Calculated properties

- TiIr5 (Cmmm), (010) surface, 11.6 Å film: HISS work function Φ 5.04 eV
- orthorhombic Ti<sub>5</sub>Ge (Cmmm), (100) surface, film thickness 7.8 Å: HISS work function Φ 3.81 eV
- Ta2VC2 (R-3m), (11-20) surface, 6.1 Å film: HSE06 hybrid DFT work function Φ 3.45 eV
- rhombohedral Bi<sub>2</sub>SnHg (R-3m), (11-20) surface, film thickness 6.6 Å: DFT (PBEsol) work function Φ 3.97 eV
- orthorhombic Sn<sub>4</sub>RhLa<sub>2</sub> (Amm2), (110) surface, film thickness 6.5 Å: HSE12s work function Φ 3.76 eV
- GaNi<sub>2</sub>Mg, (110) surface slab, slab thickness of about 8 Å: HSE06 hybrid DFT work function Φ 4.24 eV
- Ca3Y (P4/nmm), (101) surface, 11.1 Å film: v2-sregTM work function Φ 2.83 eV
- orthorhombic AlAuCaSr (Amm2), (010) surface, film thickness 8.7 Å: r2SCAN+SOC work function Φ 2.88 eV